Computed values

[SevenNet-l3i5 (machine-learned potential)] ordered PbTe0.75S0.25 in Pm-3m (remark: doubtful: the cell and its end members may not have kept one structure): PbTe–PbS mixing energy (Fm-3m endmembers as reference) = 55.69 meV atom⁻¹